crystal, symmetry, system, method, remark, result, measured
wurtzite CuI, "P63mc, hexagonal", "(10-10) surface plane, 14.5 Å thick film", PBEsol, -, calculated smallest valence-to-conduction band gap at the same k-point 1.435 eV, "bulk CuI (sphalerite, F-43m): band gap = 2.95 eV (298 K, direct)"
Sr6N2BiSb, "Fm-3m, cubic", -, PBEsol, doubtful: the gap is so narrow that the bands may be inverted, average electron effective mass 0.18 m0, -
SiO2, "P1, triclinic", "neutral Si vacancy (VSi) (site 3 of 4), simulation box of 24 atoms", revPBE, -, net μ_spin per cell 2 Bohr magnetons; maximum spin magnetic moment on a single atom 0.828 Bohr magnetons, -
ZrSnSe4, "P2/m, monoclinic", -, PBE+D3(BJ), -, "cell length a 5.965 angstrom; lattice constant b 3.764 angstrom; c-axis lattice parameter 6.697 angstrom; mass per unit volume 5.810 g/cc; mean nearest-neighbor separation 2.694 angstrom; ∠(a, c) of the conventional cell 92.16 degrees", -
Bi3SbTe6, -, nanosheet, PBE0@PBE, -, electron affinity χ 3.85 eV, -
Hg2SeTe, "P3m1, trigonal", "(11-20) surface plane, 9.1 Å thick film", PBE, -, mean nearest-neighbor separation 2.699 angstrom; distance between the top and bottom atomic planes of the slab 7.589 angstrom; minimum interatomic distance 2.638 angstrom, -
GaNO4, "I-4, tetragonal", "(100) surface plane, 4.5 Å thick film", HSE06@PBE, -, calculated smallest valence-to-conduction band gap at the same k-point 5.360 eV, -
TiSn2SSe5, Cm, -, PBE+D3(BJ), -, mean interlayer distance 5.817 angstrom, -